Computed values

compound; symmetry; system; theory; remark; result
gas-phase reaction between Al(C2H5)3 and OH yielding Al(CH3CH)(C2H5)2 and H2O by abstraction; -; -; ωB97X-D3(BJ); -; "activation entropy at 298 K and 1 bar (from separated reactants, doublet path) -143.7 J/(mol K); zero-point contribution to the activation enthalpy (from separated reactants, doublet path) 0.4 kJ/mol"
Si2N2O; Cmc21, no. 36; N-site vacancy, overall spin moment 1 μB when the defect charge is 0, 0 μB when it is -1; DFT-HSE06; "the same atoms are lower as another defect; such barriers missed their lab check, and real ones can be far lower"; "classical capture barrier from the configuration-coordinate curves (electron capture at charge 0) 0.70 eV; Marcus capture barrier (electron capture at charge 0) 0.63 eV; classical capture barrier from the configuration-coordinate curves (hole capture at charge -1) 1.67 eV; Marcus capture barrier (hole capture at charge -1) 1.09 eV"
amorphous In-Ga-Zn-O (In:Ga:Zn = 1:1:2); -; "In atom (bonded to 6 O; 3.50 Å from the defect) at interstitial H (charge -1; as a hydroxyl; nearest metals Zn at 2.4 Å, Zn at 2.4 Å, Zn at 2.5 Å, Ga at 2.8 Å and In at 3.0 Å)"; DFT-r2SCAN; "not checked against measurements; a learned potential made the glass; it may ionize in a larger cell; metals trap two of the electrons, and in HSE06 such forms are almost never as stable as charge +1; without the cell's charged background, about 0.2 eV higher per unit of positive charge; with the core hole its sign may differ"; "initial-state In 1s binding-energy shift (relative to its element's mean in the defect-free film) -0.62 eV; initial-state In 1s binding-energy shift (relative to the same atom without the defect) 0.02 eV"
OH-terminated amorphous SiO2 (4.1 OH nm⁻²); -; "C atom (in C4H12N, which has no bond to the surface; bonded to 2 H, N and C; one of 2 alike) of reacted HNEt2 (turned into C4H12N (with H from the slab, with no bond to the surface)), surface coverage 0.69 nm⁻²"; r²SCAN ΔSCF on r²SCAN+rVV10 geometries; "not checked against measurements; one small patch, and a learned potential made the glass; the surface is metastable, as it has a lower form; other products may be lower"; "core-level C 1s binding-energy shift (relative to C bonded to 2 H, N and C in gaseous HNEt2) 0.98 eV; initial-state part of the C 1s shift (relative to C bonded to 2 H, N and C in gaseous HNEt2) 1.73 eV; final-state (screening) part of the C 1s shift (relative to C bonded to 2 H, N and C in gaseous HNEt2) -0.75 eV"
the reaction Ir(CO)2* → Ir(CO)* + CO* on Al/Ir-terminated IrAl(110); -; -; harmonic transition-state theory on optB88-vdW//rev-vdW-DF2; "the same calculation in rev-vdW-DF2 missed its lab check on barriers; an earlier saddle may be higher"; "log10 of the forward rate constant in s⁻¹ (200 °C) 5.9; log10 of the forward rate constant in s⁻¹ (300 °C) 7.1; log10 of the forward rate constant in s⁻¹ (400 °C) 7.9; log10 of the backward rate constant in s⁻¹ (300 °C, per site at unit coverages) 7.6"
Ru(0001) (clean surface); -; ordered monolayer of the thiol C12H23F3S (R-SH → RS* + ½ H2, R = 12,12,12-trifluorododecyl), 3.17 molecules per square nanometre, with 1 in the computational cell; r²SCAN+rVV10 on rev-vdW-DF2 geometries; not checked against measurements; "reaction energy per molecule (from the uncoated surface and the gas, negative if favourable) -3.41 eV; work function of the uncoated surface 5.17 eV"
beta-Si3N4; -; C interstitial, charge +4, Cs symmetry, local vibrational mode: the highest of 2, mainly a stretch of N-C; PBEsol at r²SCAN's lattice; -; harmonic wavenumber 1431 cm-1
Ge(100)-(2×1), with one H on each dimer atom; -; reaction PCl3 → PCl2* + Cl*, 1.28 nm² cell; r²SCAN+rVV10; "this method missed its lab check on barriers; a lower path may exist; a structure isn't fully relaxed; other bonds change too; the saddle may be that of another motion"; "activation barrier (from the adsorbed state) 2.10 eV; transition-state energy (relative to the separated reactants) 1.77 eV"